Computed values

## Al6Ge5 in R-3c
a fit to the RPA's screening (on r2SCAN's bands) results
screening wavenumber: 1.20 Å⁻¹

## Ag2CdSnTe4 in I-4
a fit to the RPA's screening (on r2SCAN's bands) results
screening wavenumber: 1.13 Å⁻¹

## CaSiP2 in P4_12_12
a fit to the RPA's screening (on r2SCAN's bands) results
screening wavenumber: 1.24 Å⁻¹

## argyrodite-type Ag8TiS6
a fit to the RPA's screening (on r2SCAN's bands) results
screening wavenumber: 1.32 Å⁻¹

## Ba2CdAs2 in Cmc2_1
a fit to the RPA's screening (on r2SCAN's bands) results
screening wavenumber: 1.17 Å⁻¹

## BeAl2O4 (beryllium aluminum oxide) in Pnma
a fit to the RPA's screening (on r2SCAN's bands) results
screening wavenumber: 1.50 Å⁻¹

## zircon-type ScVO4 in I41/amd
a fit to the RPA's screening (on r2SCAN's bands) results
screening wavenumber: 1.42 Å⁻¹

## Rb2ZnSnTe4 in I-42m
a fit to the RPA's screening (on r2SCAN's bands) results
screening wavenumber: 1.12 Å⁻¹

## SrGa2S4 (strontium thiogallate) in Cccm
a fit to the RPA's screening (on r2SCAN's bands) results
screening wavenumber: 1.25 Å⁻¹

## Tl3BO3 (thallium(I) orthoborate) in P6_3/m
a fit to the RPA's screening (on r2SCAN's bands) results
screening wavenumber: 1.18 Å⁻¹

## Pm15SbSe8O48 in P1
a fit to the RPA's screening (on r2SCAN's bands) results
screening wavenumber: 1.38 Å⁻¹

## BiB15Se16 in Cm
a fit to the RPA's screening (on r2SCAN's bands) results
screening wavenumber: 1.27 Å⁻¹

## B4C (boron carbide) in Cm
a fit to the RPA's screening (on r2SCAN's bands) results
screening wavenumber: 1.50 Å⁻¹

## CdZn3Te4 in P-43m
a fit to the RPA's screening (on r2SCAN's bands) results
screening wavenumber: 1.16 Å⁻¹

## Sr2Hf7O16 in R-3
a fit to the RPA's screening (on r2SCAN's bands) results
screening wavenumber: 1.45 Å⁻¹

## Cd2ZnS3 in Imm2
a fit to the RPA's screening (on r2SCAN's bands) results
screening wavenumber: 1.25 Å⁻¹

## Ga4SiO8 in C2/m
a fit to the RPA's screening (on r2SCAN's bands) results
screening wavenumber: 1.47 Å⁻¹

## Cs4MgBr6 in R-3c
a fit to the RPA's screening (on r2SCAN's bands) results
screening wavenumber: 1.18 Å⁻¹

## Na2Hg2Se3 in C2/c
a fit to the RPA's screening (on r2SCAN's bands) results
screening wavenumber: 1.11 Å⁻¹

## cassiterite (stannic oxide)
a fit to the RPA's screening (on r2SCAN's bands) results
screening wavenumber: 1.44 Å⁻¹

## chalcopyrite cadmium germanium phosphide in I-42d
a fit to the RPA's screening (on r2SCAN's bands) results
screening wavenumber: 1.23 Å⁻¹

## SrZnO2 (strontium zinc oxide) in Pnma
a fit to the RPA's screening (on r2SCAN's bands) results
screening wavenumber: 1.40 Å⁻¹

## NaInSi2O6 clinopyroxene
a fit to the RPA's screening (on r2SCAN's bands) results
screening wavenumber: 1.41 Å⁻¹

## Sr8Sb4OF2 in I4/mmm
a fit to the RPA's screening (on r2SCAN's bands) results
screening wavenumber: 1.17 Å⁻¹